DFT results

diffusion of the Co self-interstitial along the coincidence interface of CoAl(110) with Si-terminated 3C-SiC(111), matched at 8:11 surface cells, rotated by 12.4°, SiC strained by 3.1% and -3.3% / RPBE (remark: the same calculation in r2SCAN missed its lab check; an idealized interface; the host has moments that may be an artifact; not relaxed in its magnetic state; the interface was relaxed in a higher electronic state) / segregation energy from the same defect in bulk CoAl (negative if bound) -4.38 eV